{"compound": "SrIn2As2", "space_group": "P63/mmc", "system": "(10-11) surface", "method": "r2SCAN+rVV10", "surface energy [J/m2]": 0.86}
{"compound": "CoMn2O4", "space_group": "I41/amd", "system": "(001) surface", "method": "DFT (r2SCAN)", "surface energy [J/m2]": 1.00}
{"compound": "orthorhombic SrRuSi2(111) slab", "space_group": "Cmcm, No. 63", "method": "DFT (r2SCAN)", "remark": "perhaps lowered by a distortion", "surface energy [J/m2]": 1.04}
{"compound": "Fe2Sc2Te5", "space_group": "Cmc21", "system": "(021) surface", "method": "DFT (r2SCAN)", "surface energy [J/m2]": 0.24}
{"compound": "rock-salt indium monotelluride(210) slab", "method": "r2SCAN+rVV10", "surface energy [J/m2]": 0.45}
{"compound": "BiMnGaO5", "space_group": "Pbam", "system": "(100) surface", "method": "r2SCAN+U", "surface energy [J/m2]": 0.91}
{"compound": "A15 Zr3Sn(111) slab", "method": "DFT (r2SCAN)", "surface energy [J/m2]": 1.60}
{"compound": "orthorhombic Li6Au(221) slab", "space_group": "Cmcm, No. 63", "method": "DFT (r2SCAN)", "surface energy [J/m2]": 0.55}
{"compound": "tetragonal MgBeSe2(102) slab", "space_group": "I-42d, No. 122", "method": "DFT (r2SCAN)", "surface energy [J/m2]": 0.50}
{"compound": "monoclinic RePO5(010) slab", "space_group": "C2/c, No. 15", "method": "DFT (r2SCAN)", "surface energy [J/m2]": 0.81}
{"compound": "Nd2Mo4O15", "space_group": "P-1", "system": "(201) surface", "method": "DFT (r2SCAN)", "surface energy [J/m2]": 0.53}
{"compound": "monoclinic hexafluoroethane (C2F6)", "space_group": "C2/m, No. 12", "system": "(20-1) face", "method": "r2SCAN+rVV10", "surface energy [J/m2]": 0.11}
{"compound": "monoclinic Cu2MgIn2S5(42-3) slab", "space_group": "C2, No. 5", "method": "DFT (r2SCAN)", "surface energy [J/m2]": 0.58}
{"compound": "hexagonal Hf2GaC(20-21) slab", "space_group": "P63/mmc, No. 194", "method": "r2SCAN+rVV10", "surface energy [J/m2]": 2.34}
{"compound": "CoC6N6H3", "space_group": "P-31m", "system": "(10-11) surface, no spin", "method": "r2SCAN+rVV10", "remark": "perhaps lowered by a distortion", "surface energy [J/m2]": 0.41}
{"compound": "NbWMo", "space_group": "Fmm2", "system": "(111) surface", "method": "DFT (r2SCAN)", "surface energy [J/m2]": 3.22}
{"compound": "orthorhombic MgZr8(100) slab", "space_group": "Cmcm, No. 63", "method": "DFT (r2SCAN)", "surface energy [J/m2]": 1.64}
{"compound": "Sr5Nb2O10", "space_group": "Cmc21", "system": "(100) surface", "method": "DFT (r2SCAN)", "surface energy [J/m2]": 0.77}
{"compound": "monoclinic YV3O9(010) slab", "space_group": "P21/m, No. 11", "method": "DFT (r2SCAN)", "remark": "perhaps lowered by a distortion", "surface energy [J/m2]": 0.60}
{"compound": "Gd3InO6", "space_group": "Ia-3", "system": "(111) surface", "method": "DFT (r2SCAN)", "surface energy [J/m2]": 0.92}
{"compound": "RbAg3Te2", "space_group": "C2/m", "system": "(110) surface", "method": "r2SCAN+rVV10", "surface energy [J/m2]": 0.44}
{"compound": "Rb2TeF7", "space_group": "C2/c", "system": "(11-1) surface", "method": "DFT (r2SCAN)", "surface energy [J/m2]": 0.16}
{"compound": "hexagonal Ir2Si3(10-11) slab", "space_group": "P63/mmc, No. 194", "method": "DFT (r2SCAN)", "surface energy [J/m2]": 1.60}
{"compound": "rhombohedral Sb2AsTe(02-21) slab", "space_group": "R-3m, No. 166", "method": "r2SCAN+rVV10", "surface energy [J/m2]": 0.27}
{"compound": "orthorhombic Rh8Zn5B4(130) slab", "space_group": "Cmmm, No. 65", "method": "DFT (r2SCAN)", "surface energy [J/m2]": 1.90}
{"compound": "AgSn4", "space_group": "Ccce", "system": "(111) surface", "method": "DFT (r2SCAN)", "surface energy [J/m2]": 0.42}
{"compound": "monoclinic NaAgGa2O4(001) slab", "space_group": "P21, No. 4", "method": "DFT (r2SCAN)", "surface energy [J/m2]": 1.09}
{"compound": "BiCuTe2", "space_group": "P3m1", "system": "(11-20) surface", "method": "r2SCAN+rVV10", "surface energy [J/m2]": 0.44}
{"compound": "Ni3(AsO4)2", "space_group": "Cmce", "system": "(130) surface", "method": "r2SCAN+U+rVV10", "surface energy [J/m2]": 1.44}
{"compound": "tetragonal Sc5Te4(120) slab", "space_group": "I4/m, No. 87", "method": "r2SCAN+rVV10", "surface energy [J/m2]": 0.61}
{"compound": "anti-Ruddlesden-Popper Ca4P2O(101) slab", "method": "r2SCAN+rVV10", "surface energy [J/m2]": 0.94}
{"compound": "orthorhombic BaZn2O3(310) slab", "space_group": "Cmc21, No. 36", "method": "DFT (PBEsol)", "surface energy [J/m2]": 0.82}